[r2SCAN] InGaAl2O6 in R3, +1.6% biaxial strain in the (0001) plane: electron effective mass m* = 0.29 m0
[PBE+U] CaCr4O7 in C2/c: maximum local spin moment = 2.970 Bohr magnetons
[r2SCAN] Nb5Se4 in I4/m: volume = 18.9 Å³ per atom
[MACE-MPA-0 (machine-learned potential)] BaSrHf2O6 in Amm2: volume = 14.5 Å³ per atom
[PBE] BaSrTi2O6 in Imm2, +3.6% biaxial strain in the (010) plane: volume = 13.6 Å³ per atom
[PBEsol] Ba₃O₉Sn₂Ti in P4/mmm, #123, +1.6% biaxial strain in the (100) plane: volume = 13.8 Å³ per atom
[PBE] Cl₄HgZn, atomically thin sheet, +1.5% uniaxial strain in its plane, at right angles to a shortest lattice vector: elastic strain energy = 0.417 meV per atom, in-plane uniaxial stress (+ tensile, − compressive) = 0.134 N/m
[r2SCAN+rVV10] BiLaOSe₂ in P4/nmm, #129: computed minimum direct band gap = 0.997 eV
[MACE-MPA-0+D3(BJ) (machine-learned potential)] O₆SnSr₂Zr in P4/m, #83, -1% biaxial strain in the (001) plane: volume = 13.6 Å³ per atom
[PET-OMAD-S (machine-learned potential)] Mg₄SeTe₃ in Cm, #8, +1.5% biaxial strain in the (001) plane: elastic strain energy = 2.038 meV per atom, mean biaxial stress (tension positive) = 0.677 GPa
[PBE] Al₂I₂P₂Zn in P1, #1: ΔEf = -0.36 eV atom⁻¹
[PBE+U] CoO₅S₂ in C2/c, #15: magnetic moment = 0.00 Bohr magnetons per atom
[PBEsol] CIn₂S in P3m1, #156: average nearest-neighbour interatomic distance = 2.269 Å, length of lattice vector a = 3.790 Å, lattice parameter c = 6.622 Å, average In-site bond length (first coordination sphere) = 2.209 Å
[PBE] CaHf₂O₆Sr in P4/mmm, #123 (remark: doubtful): hole effective mass mh* harmonically averaged over directions = 1.209 m0
[PBE+D3(BJ)] MoS₄W in P-6m2, #187, -2% uniaxial strain along [11-20]: hole effective mass mh* harmonically averaged over directions = 0.707 m0, elastic strain energy = 5.436 meV per atom, stress along the uniaxial loading direction (positive for tension) = -4.991 GPa
[PBEsol] AgMg in Pm-3m, #221, on the lattice of YAg (remark: without LO-TO splitting): highest-frequency Γ mode without LO–TO splitting = 106 cm-1